DFT results

Task: estimate the HSE06 on r²SCAN geometries result for nitrogen-doped diamond (Fd-3m, 0.781% of C sites substituted, 1.4×10²¹ cm⁻³) (neutral dopant in a 3m configuration, repeated periodically, cell clamped at the dopant-free r2SCAN lattice, SO coupling ignored) (remark: not checked against measurements).
Answer: share of the conduction band edge on N 3.8 % and spin splitting of the conduction band edge (minority minus majority) -0.190 eV